| crystal | space group | case | theory | remark | substitutional energy [eV] |
|---|---|---|---|---|---|
| Pd20Te7 | R-3 | Br substituting for Te (12-fold site), 1 in 14 | MACE-MPA-0 (machine-learned potential) | - | 1.61 |
| Pa3As4 | I-43d, No. 220 | Ge substituting for As, 1 of 16 replaced | HSE06 | doubtful: it includes the strain energy of another functional's geometry | 1.07 |
| V6IrGa | Pm-3, No. 200 | Ge substituting for Ga, 1 of 4 replaced | r2SCAN | - | -0.37 |
| Hf2Ni2Si3 | P2_1/m, No. 11 | Ge substituting for Si (3-fold site), 1 of 12 replaced | HSE06 | - | 0.49 |
| ordered PdSe0.5S1.5 | P2_1, No. 4 | Te substituting for Se, 1 of 4 replaced | MACE-MPA-0 (machine-learned potential) | doubtful: it includes the strain energy of another functional's geometry | 0.07 |
| TiW7 | Im-3m, No. 229 | Hf substituting for Ti, 1 of 4 replaced | PET-OMAD-S (machine-learned potential) | - | 0.57 |
| ordered InP0.5As0.5 | P4/mmm, No. 123 | Ge substituting for As, 1 of 8 replaced | PBEsol | - | 0.56 |
| CaZn2GaAl | I-4m2, No. 119 | Mg substituting for Zn, 1 of 10 replaced | BEEF-vdW | doubtful: it includes the strain energy of another functional's geometry | 0.69 |
| Al6Ge5 | R-3c, No. 167 | As substituting for Ge (6-fold site), 1 of 30 replaced | BEEF-vdW | doubtful: it includes the strain energy of another functional's geometry | 0.17 |
| Sr2Cu3InSn4 | P-4m2, No. 115 | Li substituting for Cu (5-fold site), 1 of 12 replaced | PET-OMAD-S (machine-learned potential) | - | -0.28 |
| rocksalt indium phosphide | Fm-3m, No. 225 | Si substituting for In, 1 of 16 replaced | PBEsol | - | -0.05 |
| KS | P-62m | Se substituting for S (site 1 of 2), 1 in 18 | PBEsol | - | 0.12 |
| chalcopyrite copper aluminum ditelluride | - | Li substituting for Cu, 1 of 8 replaced | PBEsol | - | -1.34 |
| Cd2Hg5Te7 | I-4m2, No. 119 | Tl substituting for Hg (site 1 of 3), 1 of 10 replaced | LDA | doubtful: it includes the strain energy of another functional's geometry | 0.50 |
| K2NiF4-type dicalcium silicate | I4/mmm, No. 139 | Ir substituting for Ca, 1 of 10 replaced | r2SCAN | - | 9.10 |
| ordered GaAs0.5Sb0.5 | Pmn2_1, No. 31 | Sn substituting for Ga (next to 1 As and 3 Sb), 1 of 16 replaced | r2SCAN | doubtful | 1.38 |